Calculated properties

r²SCAN+rVV10 run on InNb₈Ta₈Se₆S in P4mm finished: E_form = -0.56 eV atom⁻¹
r²SCAN run on rhodium silicide in Pnma finished: E_form = -0.84 eV atom⁻¹; vs experiment: RhSi (P213): formation enthalpy -122.17 kJ/mol, or -0.63312 eV/atom
r²SCAN run on Mn3Sc4Cr2O12 in I41/amd finished: E_form = -2.96 eV atom⁻¹
r²SCAN run on Au3InSn in Pmmn finished: E_form = -0.14 eV atom⁻¹